When the reaction cyclo[C(CHCH2)CHCHCHCH]* → cyclo[C(CHCH2)CCHCHCH]* + H* on Al-terminated NiAl(100) is calculated with r2SCAN+rVV10//rev-vdW-DF2 (remark: not checked against measurements), the reaction energy relative to isolated adsorbed species, without coadsorbate interactions is 0.39 eV.
When an Al atom (in CH3AlCl; bonded to C and Cl, and to 2 O of the surface) of the adsorbed product of the step O-H* + AlMe2Cl → O-AlMeCl* + CH4 on hydroxylated monoclinic ZrO2(-111), with 4.5 bridging OH per nm² (coverage 0.75 per nm²) is calculated with HSE06 ΔSCF on r2SCAN+rVV10 geometries (remark: not checked against measurements; the product may have lower forms), the Al 2p3/2 binding energy shift relative to Al bonded to 2 C and Cl in gas-phase AlMe2Cl is -2.45 eV.
We ran HSE06 on zinc replacing aluminum (Zn_{Al}) in Al₈SbAs₇ in F4̄3m (ordered alloy, 16e Wyckoff site, As3Sb1 coordination, average bond length 2.49 Å, chemical potentials of the pure elements) (remark: not checked against measurements) and found that its ΔH_f (E_F = E_VBM + E_g/2) is 0.86 eV, its defect charge state q (E_F at midgap) is -1 e, its formation energy at the VBM for charge state 0 is 1.28 eV and its formation energy at the VBM for charge state -1 is 1.69 eV.
We ran DD-RSH-CAM on Si on Mo's site in 3R-MoS2 in R3m and found that its classical electron capture barrier for charge state -1 is 1.06 eV.
We ran LAK on r2SCAN geometries on an O atom (neighbours Zn at 1.90 Å (which has 4 O), Zn at 1.95 Å (4 O), Zn at 1.99 Å (4 O), In at 2.25 Å (5 O); 2.86 Å from the defect) at interstitial H (charge -1; as H on metal; nearest metals In at 1.8 Å, In at 2.7 Å, Zn at 2.9 Å, In at 2.9 Å and Zn at 3.5 Å) in a-In-Zn-O (cation ratio In:Zn = 1:1) (remark: such values missed their lab check; a learned potential made the glass; the structure isn't a minimum in HSE06; usually not the lowest form at this charge) and found that its ¹⁷O NMR quadrupolar coupling parameter C_Q is -2.47 MHz and its η_Q is 0.67.
We ran PBEsol ΔSCF on r2SCAN geometries on an O atom (bonded to 1 Si at 1.60 Å and 1 Al at 1.72 Å with an angle of 123°; bonded to the added Al; 4.2 Å into the amorphous SiO2 from the electrode's outer plane) at Al on Si's site (3.0 Å into the amorphous SiO2 from the electrode's outer plane) in a stack of W(110)/a-SiO₂/W(110) (+1.8 O/nm²) (remark: atoms' shifts narrowly missed their lab check; one small model of the interface; the stack has a lower, rebuilt form; includes a wider rearrangement of the stack) and found that its defect-induced shift in the O 1s binding energy of the same atom is -1.38 eV, its initial-state part of the defect-induced O 1s BE shift (same atom, with vs. without the defect) is -1.26 eV and its O 1s ΔBE, final-state part (with defect minus without, same atom) is -0.12 eV.
We ran HSE06 on r2SCAN geometries on the recoil ejection of HfF from the surface of hydroxylated monoclinic HfO2(001), with 7.6 bridging OH per nm², then modified (added HF: 5.7 per nm²) (HfF pushed outward along the surface normal as a whole, 5 Hf-O and 1 Hf-F bonds to the substrate, Hf 1.93 Å under the highest atom, 1.06 nm² surface cell, 0 K) (remark: not checked against measurements) and found that its ΔE for removal of neutral HfF to infinity (all atoms frozen) is 20.82 eV.
When a Ga atom (bonded to 4 O; 2.70 Å from the defect) at an O vacancy (charge +2; the missing O was bonded to 3 In and 1 Ga; nearest metals In at 2.4 Å, In at 2.5 Å, Ga at 2.7 Å, In at 2.7 Å and Ga at 3.2 Å) in a-In-Ga-O (cation ratio In:Ga = 1:1) is calculated with HSE06 on r2SCAN geometries (remark: such values missed their lab check; a learned potential made the glass; the structure isn't a minimum in HSE06), the ⁷¹Ga quadrupolar coupling constant C_Q is 18.9 MHz.
When the aluminum-germanium pair (Al_{Y}–Ge_{Y}) in cubic yttrium sesquioxide (lowest-energy structure taken separately for each charge) is calculated with r²SCAN (remark: not checked against measurements), the relaxation volume for q = +1, E_F at the VBM is -23.6 Å³, the trace of the relaxation volume tensor for q = +1, E_F at the CBM is -19.3 Å³, the lower bound over defect orientations of the formation energy change per unit tensile biaxial strain in the (001) plane, charge +1, Fermi level at VBM is 161 meV/%, the upper bound over defect orientations of the formation energy change per unit tensile biaxial strain in the (001) plane, charge +1, Fermi level at VBM is 312 meV/%, the rate of change of the formation energy with uniaxial-stress tensile strain along [110], q = +1, Fermi energy at the valence band edge, lowest value over orientations is 29 meV/% and the formation energy change per unit tensile strain under [110] uniaxial stress, highest value over orientations, q = +1, E_F at the valence band maximum is 175 meV/%.
We ran TASK on r2SCAN+rVV10 geometries on ferroelectric t-BaTiO₃(001) (P4mm) between (001)-oriented platinum plates with no voltage across them (17 cation planes thick, ending in BaO, fcc Pt strained to fit the film, abrupt single-domain model, with Pb in place of all the outermost cations at its top interface, at the top electrode) (remark: the same calculation in r2SCAN+rVV10 missed its lab check; includes any change in the interface's bonding) and found that its electron barrier with polarization pointing away from the electrode minus that with it pointing toward the electrode is 0.23 eV.
When a Zn atom (bonded to 4 O and 1 H; to 5 O without the defect; 1.93 Å from the defect) at an O vacancy holding two H (charge 0; as two H on metals; the missing O was bonded to 2 Ga and 2 Zn; nearest metals Zn at 1.9 Å, Ga at 2.0 Å, Ga at 2.1 Å, Zn at 2.4 Å and Zn at 3.4 Å) in amorphous mixed oxide of indium, gallium and zinc in the atomic proportions 1:3:2 is calculated with r²SCAN (remark: not checked against measurements; a learned potential made the glass; with the core hole its sign may differ), the initial-state Zn 1s core-level binding energy shift relative to the Zn average in the defect-free film is 0.44 eV and the Zn 1s binding energy shift in the initial-state approximation, relative to the same atom without the defect is 0.14 eV.
We ran HSE06 on the phosphorus-vacancy pair (P_{Si}–V_{Si}) in zinc-blende carborundum (3C polytype, charge -1, spin 1, about Cs symmetry, nucleus: Si with 4 C at 1.82 to 1.91 Å, 3.67 Å from the atom with the most spin) (remark: the isotropic part lacks core polarization) and found that its A_iso(²⁹Si) is 12.7 MHz and its axial spin-dipolar term b of the ²⁹Si A-tensor (A∥ = a_iso + 2b) is 0.11 MHz.
We ran ωB97M-V//ωB97X-D3(BJ) on the gas-phase dissociative ionization e⁻ + BMe3(SMe2) → BMe2(SMe2)⁺ + CH3 + 2 e⁻ (remark: not checked against measurements) and found that its 0 K thermochemical threshold energy is 8.65 eV.
When the etch step (*N)SiF3 + HCl(g) + H2O(g) → *NH + H2O(g) + SiClF3(g) (HCl breaking the last Si-N back bond, with H2O as the proton's relay; once the site has reacted with 2 HF; the site also has a dative bond) on β-Si3N4(0001) with 6.0 NH2 and 6.0 NH per nm² (1.50 nm² cell) is calculated with r2SCAN+rVV10 (remark: not checked against measurements; other bonds change too; the reference surface relaxed to a lower form), the reaction energy at infinite separation of both reactants and products is -0.01 eV.
When an O atom (bonded to 4 Zn; 3.23 Å from the defect) at interstitial H (charge -1; as H on metal; nearest metals Zn at 1.6 Å, Zn at 1.7 Å, Zn at 2.9 Å, Zn at 3.2 Å and Zn at 3.2 Å) in a-In-Zn-O (cation ratio In:Zn = 1:5) is calculated with r²SCAN (remark: such values missed their lab check; a learned potential made the glass; usually not the lowest form at this charge; includes a lasting rearrangement of the glass), the ¹⁷O NMR quadrupolar coupling parameter C_Q is -2.36 MHz and the η_Q is 0.71.
When H interstitial (H_i) near the interface, o-Hf₀.₅Zr₀.₅O₂(100) on a-Al₂O₃ (interface 1, 6.4 Å deep in orthorhombic Hf₀.₅Zr₀.₅O₂, binds 1 O when in charge state +1 and 1 Hf + 2 Zr when in charge state -1) is calculated with HSE06 (remark: one site in one model; the H stays a proton, with its electrons on the stack's own atoms; this method missed its lab check), the isotropic 91Zr hyperfine parameter at the most spin-polarized atom in charge state 0 is 31.5 MHz.